{"compound": "isolated system of one neutral barium atom and one neutral thallium atom", "system": "lowest-energy spin-unrestricted solution found", "method": "scalar-relativistic r2SCAN", "remark": "spin-contaminated, so the true ground state's may differ", "2M_S at R = 1 Å": 1}
{"compound": "isolated system of one neutral silicon atom and one neutral iron atom", "system": "lowest-energy spin-unrestricted solution found", "method": "scalar-relativistic Hartree-Fock", "remark": "unlike r2SCAN's", "2M_S at R = 1 Å": 4, "2M_S at R = 1.1 Å": 4, "2M_S at R = 1.2 Å": 6, "2M_S at R = 1.3 Å": 6, "2M_S at R = 1.4 Å": 4, "2M_S at R = 1.5 Å": 4}
{"compound": "an isolated pair of neutral Ga and Tl atoms", "system": "lowest electronic state found, spin-unrestricted", "method": "scalar-relativistic r2SCAN", "2M_S at R = 0.9 Å": 0.00, "2M_S at R = 1 Å": 2, "2M_S at R = 1.1 Å": 2, "2M_S at R = 1.2 Å": 2, "2M_S at R = 1.3 Å": 2, "2M_S at R = 1.4 Å": 2}
{"compound": "isolated system of one neutral magnesium atom and one neutral rhodium atom", "system": "lowest-energy spin-unrestricted solution found", "method": "scalar-relativistic r2SCAN", "remark": "spin-contaminated, so the true ground state's may differ", "2M_S at R = 0.6 Å": 1, "2M_S at R = 2.2 Å": 1}
{"compound": "isolated system of one neutral zirconium atom and one neutral cesium atom", "system": "lowest-energy spin-unrestricted solution found", "method": "scalar-relativistic Hartree-Fock", "remark": "unlike r2SCAN's", "2M_S at R = 0.45 Å": 3, "2M_S at R = 1.2 Å": 3, "2M_S at R = 2.4 Å": 5, "2M_S at R = 2.6 Å": 3, "2M_S at R = 2.8 Å": 3}
{"compound": "isolated system of one neutral krypton atom and one neutral technetium atom", "system": "lowest-energy spin-unrestricted solution found", "method": "scalar-relativistic r2SCAN", "2M_S at R = 1.3 Å": 3, "2M_S at R = 1.4 Å": 3, "2M_S at R = 1.5 Å": 3, "2M_S at R = 1.6 Å": 3, "2M_S at R = 1.8 Å": 3, "2M_S at R = 2 Å": 3}
{"compound": "an isolated pair of neutral Fe and Pb atoms", "system": "lowest electronic state found, spin-unrestricted", "method": "scalar-relativistic MP2", "remark": "unlike r2SCAN's", "2M_S at R = 1.1 Å": 2, "2M_S at R = 1.8 Å": 6, "2M_S at R = 2 Å": 6}
{"compound": "isolated system of one neutral beryllium atom and one neutral zirconium atom", "system": "lowest-energy spin-unrestricted solution found", "method": "scalar-relativistic r2SCAN", "2M_S at R = 0.1 Å": 4, "2M_S at R = 0.125 Å": 2, "2M_S at R = 0.15 Å": 2, "2M_S at R = 0.25 Å": 2, "2M_S at R = 0.3 Å": 2, "2M_S at R = 0.35 Å": 2}
{"compound": "isolated system of one neutral aluminum atom and one neutral potassium atom", "system": "lowest-energy spin-unrestricted solution found", "method": "scalar-relativistic CCSD(T)", "remark": "unlike r2SCAN's", "2M_S at R = 0.15 Å": 0.00, "2M_S at R = 0.5 Å": 2, "2M_S at R = 0.6 Å": 2, "2M_S at R = 0.7 Å": 2, "2M_S at R = 0.8 Å": 2}
{"compound": "isolated system of one neutral helium atom and one neutral osmium atom", "system": "lowest-energy spin-unrestricted solution found", "method": "scalar-relativistic Hartree-Fock", "remark": "unlike r2SCAN's", "2M_S at R = 0.35 Å": 2, "2M_S at R = 0.4 Å": 2, "2M_S at R = 0.45 Å": 2, "2M_S at R = 0.5 Å": 2, "2M_S at R = 0.6 Å": 2, "2M_S at R = 0.7 Å": 2}
{"compound": "isolated system of one neutral zirconium atom and one neutral silver atom", "system": "lowest-energy spin-unrestricted solution found", "method": "scalar-relativistic r2SCAN", "2M_S at R = 0.3 Å": 1, "2M_S at R = 0.35 Å": 3, "2M_S at R = 0.4 Å": 3, "2M_S at R = 0.5 Å": 3, "2M_S at R = 0.6 Å": 5, "2M_S at R = 0.7 Å": 3}
{"compound": "isolated system of one neutral rubidium atom and one neutral mercury atom", "system": "lowest-energy spin-unrestricted solution found", "method": "scalar-relativistic r2SCAN", "2M_S at R = 0.8 Å": 1, "2M_S at R = 0.9 Å": 1, "2M_S at R = 1 Å": 1, "2M_S at R = 1.1 Å": 1, "2M_S at R = 1.2 Å": 1, "2M_S at R = 1.3 Å": 1}
{"compound": "isolated system of one neutral hydrogen atom and one neutral argon atom", "system": "lowest-energy spin-unrestricted solution found", "method": "scalar-relativistic r2SCAN", "2M_S at R = 0.6 Å": 1, "2M_S at R = 0.7 Å": 1, "2M_S at R = 0.8 Å": 1, "2M_S at R = 0.9 Å": 1, "2M_S at R = 1 Å": 1, "2M_S at R = 1.1 Å": 1}
{"compound": "isolated system of one neutral niobium atom and one neutral iridium atom", "system": "lowest-energy spin-unrestricted solution found", "method": "scalar-relativistic r2SCAN", "2M_S at R = 1 Å": 2, "2M_S at R = 1.1 Å": 2, "2M_S at R = 1.3 Å": 2, "2M_S at R = 1.4 Å": 2, "2M_S at R = 1.5 Å": 2, "2M_S at R = 1.6 Å": 2}
{"compound": "isolated system of one neutral argon atom and one neutral ruthenium atom", "system": "lowest-energy spin-unrestricted solution found", "method": "scalar-relativistic Hartree-Fock", "remark": "unlike r2SCAN's", "2M_S at R = 1 Å": 0.00, "2M_S at R = 1.8 Å": 4, "2M_S at R = 2 Å": 4}
{"compound": "isolated system of one neutral gallium atom and one neutral barium atom", "system": "lowest-energy spin-unrestricted solution found", "method": "scalar-relativistic MP2", "remark": "unlike r2SCAN's", "2M_S at R = 0.8 Å": 1}
{"compound": "isolated system of one neutral sulfur atom and one neutral zirconium atom", "system": "lowest-energy spin-unrestricted solution found", "method": "scalar-relativistic ωB97M-V", "remark": "unlike r2SCAN's", "2M_S at R = 1.1 Å": 2, "2M_S at R = 1.2 Å": 2, "2M_S at R = 1.3 Å": 2, "2M_S at R = 1.4 Å": 0.00, "2M_S at R = 1.5 Å": 0.00, "2M_S at R = 1.6 Å": 0.00}
{"compound": "an isolated pair of neutral Ar and Bi atoms", "system": "lowest electronic state found, spin-unrestricted", "method": "scalar-relativistic r2SCAN", "2M_S at R = 0.7 Å": 3, "2M_S at R = 0.8 Å": 3, "2M_S at R = 0.9 Å": 1, "2M_S at R = 1 Å": 1, "2M_S at R = 1.1 Å": 1, "2M_S at R = 1.2 Å": 1}
{"compound": "isolated system of one neutral magnesium atom and one neutral cadmium atom", "system": "lowest-energy spin-unrestricted solution found", "method": "scalar-relativistic LDA", "remark": "unlike r2SCAN's", "2M_S at R = 0.45 Å": 0.00, "2M_S at R = 1.5 Å": 0.00, "2M_S at R = 1.6 Å": 0.00}
{"compound": "isolated system of one neutral boron atom and one neutral iodine atom", "system": "lowest-energy spin-unrestricted solution found", "method": "scalar-relativistic ωB97M-V", "remark": "unlike r2SCAN's", "2M_S at R = 0.5 Å": 0.00, "2M_S at R = 1 Å": 0.00}
{"compound": "isolated system of one neutral vanadium atom and one neutral tantalum atom", "system": "lowest-energy spin-unrestricted solution found", "method": "scalar-relativistic MP2", "remark": "less sure, as one determinant describes the pair poorly; unlike r2SCAN's", "2M_S at R = 1.5 Å": 0.00, "2M_S at R = 1.8 Å": 2, "2M_S at R = 2 Å": 2}
{"compound": "isolated system of one neutral tin atom and one neutral lead atom", "system": "lowest-energy spin-unrestricted solution found", "method": "scalar-relativistic Hartree-Fock", "remark": "unlike r2SCAN's", "2M_S at R = 0.5 Å": 2, "2M_S at R = 0.6 Å": 6, "2M_S at R = 2 Å": 2}
{"compound": "isolated system of one neutral barium atom and one neutral iridium atom", "system": "lowest-energy spin-unrestricted solution found", "method": "scalar-relativistic r2SCAN", "2M_S at R = 1 Å": 1, "2M_S at R = 1.1 Å": 1, "2M_S at R = 1.2 Å": 1, "2M_S at R = 1.3 Å": 1, "2M_S at R = 1.4 Å": 1, "2M_S at R = 1.5 Å": 1}
{"compound": "isolated system of one neutral argon atom and one neutral tellurium atom", "system": "lowest-energy spin-unrestricted solution found", "method": "scalar-relativistic LDA", "remark": "unlike r2SCAN's", "2M_S at R = 0.3 Å": 0.00, "2M_S at R = 0.6 Å": 2, "2M_S at R = 0.9 Å": 0.00}